Computed values

We ran vdW-DF-C09 on monoclinic Mo₃VSe₄Te₄ in Cm, no. 8 (uniaxial strain ε = -0.5% along [100]) and found that its mean density of states in a window of roughly ±0.4 eV centred on E_F is 0.439 states/eV per atom.

When hexagonal Co₆ZrSiGe₅ in P6mm, no. 183 is calculated with GGA-PBE (remark: doubtful: the average over energy may be far from the value at the Fermi level itself, and can even change the other way), the mean density of states in a window of roughly ±0.4 eV centred on E_F is 0.679 states/eV per atom.

When WMoB4 in P-3m1 (+2.4% biaxial strain in the (0001) plane) is calculated with GGA-PBEsol, the mean density of states in a window of roughly ±0.4 eV centred on E_F is 0.281 states/eV per atom, the energy difference ΔE with respect to the unstrained lattice is 20.64 meV/atom and the average in-plane stress (tensile positive) is 14.53 GPa.

When Ti2Nb3CrN6 in P3m1 is calculated with WC, the mean density of states in a window of roughly ±0.4 eV centred on E_F is 0.416 states/eV per atom, the spin polarization around the Fermi energy is -1.79 % and the largest local spin magnetic moment μ_spin is 2.177 Bohr magnetons.

We ran optB88-vdW on tetragonal Cd₃Sn₂MgSe₆ in P4mm, no. 99 (remark: doubtful: the average over energy may be far from the value at the Fermi level itself, and can even change the other way) and found that its mean density of states in a window of roughly ±0.4 eV centred on E_F is 0.211 states/eV per atom.

We ran GGA-PBEsol on cubic MnFeIn₄O₈ in F4̄3m, no. 216 (-1% equibiaxial strain in (001)) (remark: not the ground state; doubtful) and found that its mean density of states in a window of roughly ±0.4 eV centred on E_F is 0.233 states/eV per atom and its spin polarization around the Fermi energy is -90.28 %.

When monoclinic Zr₄V₄W₃Re in C2/m, no. 12 is calculated with AM05, the mean density of states in a window of roughly ±0.4 eV centred on E_F is 0.923 states/eV per atom.

We ran optB88-vdW on orthorhombic ZnMnTe₂ in Pmmm, no. 47 and found that its mean density of states in a window of roughly ±0.4 eV centred on E_F is 0.244 states/eV per atom and its largest local spin magnetic moment μ_spin is 4.134 Bohr magnetons.

We ran MS2 on orthorhombic Cu₂In₂HfSnO₈ in Imm2, no. 44 and found that its mean density of states in a window of roughly ±0.4 eV centred on E_F is 0.208 states/eV per atom, its spin polarization around the Fermi energy is -70.99 % and its largest local spin magnetic moment μ_spin is 0.209 Bohr magnetons.

When monoclinic TaBiP₂O₁₀ in Pm, no. 6 is calculated with GGA-PBE (remark: doubtful), the mean density of states in a window of roughly ±0.4 eV centred on E_F is 0.379 states/eV per atom.

We ran SCAN on orthorhombic Ti₄CoAl₇ in Imm2, no. 44 and found that its mean density of states in a window of roughly ±0.4 eV centred on E_F is 0.575 states/eV per atom.

When hexagonal Mg₂Ni (-2.4% equibiaxial strain in (101̄0)) is calculated with revPBE, the mean density of states in a window of roughly ±0.4 eV centred on E_F is 0.475 states/eV per atom.